First-principles data

[DD-r2SCANH with spin-orbit coupling] Ca₂InTa₃O₁₀ [P4/mmm, no. 123]: calculated band gap Eg = 3.41 eV
[G0W0 with spin-orbit coupling] GaAsP₂O₈ [C2, no. 5]: calculated band gap Eg = 7.21 eV